Simulation summary

According to DFT-r2SCAN, Sc2Mo in C2/m has a plasma frequency of 2.88 eV, a rms Fermi velocity of 2.85 ×10⁵ m/s, a resistivity times mean free path of 18.9 ×10⁻¹⁶ Ω m², a lowest plasma frequency of 1.94 eV, a highest plasma frequency of 3.76 eV and a resistivity times mean free path along best axis of 12.4 ×10⁻¹⁶ Ω m².
According to r²SCAN+U, strontium ferrate(IV) in C2221 has a volume of 12.1 Å³/atom.